At the CCSD(T)//ωB97X-D3(BJ) level, gaseous P(SH) (name: (sulfanyl)phosphorus) (remark: not checked against measurements) shows an anion vertical electron detachment energy (VEDE) of 1.35 eV.

According to r²SCAN, HfSiO₄/Si(001) interface with a nearby oxygen vacancy (5.7 Å into the amorphous HfSiO4 from interface 2, the lower (001) face of Si against HfSiO4, at a site bonded to 2 Si, Fermi level at the VBM of Si, against O2 molecules) (remark: one site in one model; not checked against measurements) has a formation energy for a defect charge of +1 of 6.04 eV and a formation energy for a defect charge of 0 of 4.96 eV.

At the transition-state theory on rev-vdW-DF2//r²SCAN+rVV10 level, the reaction [C2F3O2]* + Hf(NMe2)4 → NMe2* + [C2F3O2]Hf(NMe2)3* (Hf(NMe2)4 = tetrakis(dimethylamido)hafnium) at a full inhibitor layer of CF3COOH (bound by CF3COOH → C2O2F3* + ½ H2; 6.1 per nm²) on bare copper(111) (supercell area 1.48 nm², p_gas = 10 Pa) (remark: not checked against measurements; a lower path may exist; from a constrained structure, not a true saddle; the adsorbed precursor is ionized, so this holds only at about one per cell; the final products' energy is unknown; with estimated vibrations) shows a log10(r_net / s⁻¹) per site at 150 °C, competing reactions neglected of -59.9, a log10(r_net / s⁻¹) per site at 250 °C, competing reactions neglected of -49.5 and a log10(r_net / s⁻¹) per site at 350 °C, competing reactions neglected of -42.4.

According to HSE06-D3(BJ)//r²SCAN+rVV10, a neutral C atom on N's site in bare GaN(0001̄)-2×2 surface with Ga adatoms (periodic surface cell, 1.05 nm²) (remark: r2SCAN+rVV10 missed its lab check; the polar slab has an unscreened field) has a segregation energy from the fifth atomic layer to the top atomic layer (a site that bears an adatom) (negative if favourable) of -0.95 eV, a segregation energy from the fifth atomic layer to the top atomic layer (a threefold site) (negative if favourable) of -0.82 eV and an energy of segregation to atomic layer 3 from atomic layer 5 (negative values favor segregation) of -0.37 eV.

At the harmonic transition-state theory on RPBE//rev-vdW-DF2 level, the reaction HCHO* → CH2* + O* on Al/Rh-terminated RhAl(110) shows a log10 k_fwd (s⁻¹) at 200 °C of 7.4, a log10 k_fwd (s⁻¹) at 300 °C of 8.4, a log10 k_fwd (s⁻¹) at 400 °C of 9.1, a log10 of the backward rate constant in site⁻¹ s⁻¹ at 300 °C and unit coverages of 4.7 and a log10 of the reactive uptake coefficient per gas-surface collision at T = 300 °C of -5.5.

At the HISS level, H_i in a-Ga-Zn-O (Ga:Zn = 1:5) (averaged across sites, EF at the CBM, relative to half the H₂ energy) (remark: a learned potential made the glass; not checked against measurements) shows an energy of formation for charge state +1 of -0.17 eV and an E_form at charge -1 (only hydride sites included at charge -1) of 0.18 eV.

At the r²SCAN level, an In atom (bonded to 5 O; 3.98 Å from the defect) at an O vacancy (charge +2; the missing O was bonded to 2 In, 1 Ga and 1 Zn; nearest metals Zn at 2.0 Å, In at 2.2 Å, Ga at 2.3 Å, In at 2.6 Å and Zn at 3.1 Å) in a-InGaZnO (In:Ga:Zn = 4:2:3) (remark: such values missed their lab check, which had only other elements; a learned potential made the glass) shows a ¹¹⁵In NMR quadrupolar coupling parameter C_Q of -351 MHz and an electric field gradient asymmetry parameter of 0.85.

At the scalar-relativistic r²SCAN level, the He–Pd pair (neutral atoms, isolated) (lowest electronic state found, interaction energy divided by the bare nuclear Coulomb repulsion) (remark: not checked against measurements) shows a screening function at r = 0.3 Å of 0.184, a screening function at r = 0.35 Å of 0.149, a screening function at r = 0.4 Å of 0.119, a screening function at r = 0.45 Å of 0.0957, a screening function at r = 0.5 Å of 0.0771 and a screening function at r = 0.6 Å of 0.0509.

At the ωB97M-V/SMD//B3LYP-D4 with 12 explicit outer waters level, aqueous [TiF3(OH)(H2O)2] (octahedral, singlet) shows a total IAO charge of the explicit outer hydration shell of 0.19 e.

According to one-shot HSE06 on r²SCAN+rVV10 orbitals and geometries, a substrate-free Hf₀.₅Zr₀.₅O₂ film 6 cation layers thick, cut parallel to the (110) plane of the tetragonal P42/nmc crystal (indexed on a 3.6 × 3.6 × 5.2 Å cell, Hf and Zr in alternate planes, at +3% biaxial strain, bare, held to its symmetry) (remark: this method missed its lab check; keeps its phase only while its symmetry is held; the k-mesh can miss a band edge) has a depth of the bulk valence band maximum below the average of the two surface vacuum levels of 8.58 eV.

According to r²SCAN+rVV10, Hf₀.₅Zr₀.₅O₂ (polar orthorhombic, No. 29) doped with In and Ta on 12.5% and 12.5% of the cation sites respectively (zero stress, single Hf₁₂Zr₁₂In₄Ta₄O₆₄ SQS, single domain, axis 1 ∥ long axis, axis 3 ∥ P (fluorite reference)) (remark: not checked against measurements) has an elastic stiffness constant C11 of 340 GPa, an elastic stiffness constant C22 of 386 GPa, an elastic stiffness constant C33 of 372 GPa, an elastic stiffness constant C23 of 127 GPa, an elastic stiffness constant C13 of 95 GPa and an elastic stiffness constant C12 of 135 GPa.

At the RPBE level, hexagonal AlN (space group P6₃mc, #186) (B4 structure, fully relaxed (pure) shear in the (101̄0)[0001] system) (remark: the same calculation in r2SCAN missed its lab check; in r2SCAN an instability sets in before the peak) shows an ideal shear strength (first maximum of the true stress) of 27.2 GPa.

According to r²SCAN+rVV10, wurtzite GaN with Zn on 12.5% of the cation sites and compensating vacancies on 4.17% of the N sites (stress-free, Ga₄₂Zn₆N₄₆ SQS supercell, one configuration) (remark: not checked against measurements) has an open-circuit LA velocity along c, vL^D of 7.70 km/s.

According to transition-state theory on rev-vdW-DF2//r²SCAN+rVV10, the reaction Mo(NtBu)2(NMe2)2 → Mo(NtBu)(NMe2)2* + NtBu* (Mo(NtBu)2(NMe2)2 = bis(tert-butylimido)bis(dimethylamido)molybdenum) on bare ruthenium(0001) (supercell area 1.57 nm², p_gas = 10 Pa) (remark: this method missed its lab check on sticking probabilities; other bonds change too; with estimated vibrations) has a log10(r_net / s⁻¹) per site at 150 °C, competing reactions neglected of 4.2, a log10(r_net / s⁻¹) per site at 250 °C, competing reactions neglected of 4.1, a log10(r_net / s⁻¹) per site at 350 °C, competing reactions neglected of 4.1 and a log10(r_net / s⁻¹) per site at 450 °C, competing reactions neglected of 4.0.

At the LC-ωPBE-D3(BJ)/SMD//B3LYP-D4 level, the aqueous-phase reaction of H2O with SiF₃-SiH₃ (Si cluster model) that breaks the Si-Si bond (associative mechanism, in pure water, 3 extra water molecules treated explicitly) (remark: this method missed its lab check; the change with temperature is unreliable) shows a log10 of the per-bond transition state theory rate in s⁻¹ at 80 °C in pure H2O of -5.1 and a log10 of the per-bond transition state theory rate in s⁻¹ at 160 °C in pure H2O of -3.3.

According to r²SCAN, a Si dangling bond (backed by three Si, a centre of the Pb family) near the interface of Si₄O₅N₂ on (001) silicon (0.9 Å into the Si from interface 1, total charge +1, reaction: Si-H + H on an anion → bare Si + H2) (remark: one path at one site in one model; the H2 is bound to the site; the same calculation in HSE06 missed its lab check) has an initial-state energy EIS referenced to an isolated neutral DB, H₂(g) and a hole at the silicon valence band edge of -0.20 eV, an E(TS) w.r.t. isolated neutral DB + gas-phase H₂ + hole at E_VBM(Si) of 0.80 eV and a final-state energy relative to the isolated neutral dangling bond, gas-phase H₂ and a hole at the Si VBM of 0.55 eV.

According to B3LYP-D4/C-PCM, the third intermediate in the aqueous cleavage of the Si-N bond of SiF3-NHSiH3 (a cluster model of silicon nitride) by HF with acetic acid (3 further explicit waters, etchant at 1 mol/L, its parts already together, associative path; at this point: adduct) has a length of the Si–N bond to the leaving group of 1.961 angstrom, a silicon–oxygen distance in the new bond of 1.856 angstrom and an angle between the newly formed bond and the leaving-group bond of 89 deg.

At the PBEsol ΔSCF on r²SCAN geometries level, the C–F complex (Cᵢ–Fᵢ) in diamond cubic Si (charge -1, atom: C with 3 Si at 1.76 to 1.82 Å, part of the defect) (remark: such values missed their lab check; one k-point can split like atoms by about 0.3 eV) shows a C 1s core-level shift with respect to C_Si in the 0 charge state of -2.64 eV.

At the r²SCAN+rVV10 level, a neutral O atom on N's site in clean GaN(000-1)-2×2 with Ga adatoms (1.05 nm² cell) (remark: the polar slab has an unscreened field; the reference has a trapped carrier, so it depends on that one's depth) shows a Bader charge of the O atom (in the top atomic layer (a threefold site)) of -1.33 e and a Bader charge of the O atom (in the fifth atomic layer) of -1.35 e.

According to ωB97M-V/SMD//B3LYP-D4 with 12 explicit outer waters, the aqueous conversion of [VO₂(H₂O)₄]⁺ and C₂H₄O₂ into [VO₂(C₂H₄O₂)(H₂O)₃]⁺ and H₂O (ligand, in any protonation state: acetate) (remark: not checked against measurements, and ωB97M-V/SMD's mean absolute error on binding constants is 1.8 log units) has a log K at 25 °C of -0.7 and a standard reaction Gibbs energy at 25 °C of 3.8 kJ mol⁻¹.

According to scalar-relativistic r²SCAN, an isolated pair of neutral H and Rb atoms (lowest electronic state found, spin-unrestricted) has a spin-squared expectation value ⟨S²⟩ at 0.25 Å of 0.00, a spin-squared expectation value ⟨S²⟩ at 0.3 Å of 0.00, a spin-squared expectation value ⟨S²⟩ at 0.35 Å of 0.00, a spin-squared expectation value ⟨S²⟩ at 0.4 Å of 0.00, a spin-squared expectation value ⟨S²⟩ at 0.45 Å of 0.00 and a spin-squared expectation value ⟨S²⟩ at 0.5 Å of 0.00.

According to LDA, a NaCl-type MgO–BeO superlattice with (110) orientation (period of 2 + 2 cation layers, stress-free P1 structure, a ≤ b in pseudocubic notation) (remark: the same calculation in r2SCAN+rVV10 missed its lab check; the rock-salt cell is probably only metastable) has a wavenumber of the soft transverse optical phonon polarised along a of 378 1/cm, a soft-mode frequency along the b axis of 363 1/cm, a soft-mode wavenumber along c of 301 1/cm, a soft-mode share of the a-axis lattice permittivity of 0.18, a soft-mode fraction of the ionic dielectric constant along b of 0.12 and a relative contribution of the soft mode to the lattice dielectric constant along c of 0.12.

According to rev-vdW-DF2, P2* → 2 P* on the Al-terminated (110) surface of Al₃Ti (remark: not checked against measurements) has a ΔEr (each adsorbed species calculated separately) of 0.19 eV.

At the r²SCAN-D4//ωB97X-D3(BJ) level, the exchange reaction AlF₃(g) + SiH₂Cl₂(g) → AlClF₂(g) + SiH₂ClF(g) (remark: not checked against measurements; the saddle lies below the separated products) shows a ΔH‡ (298 K, singlet path, vs. separated reactants) of -23.6 kJ mol⁻¹.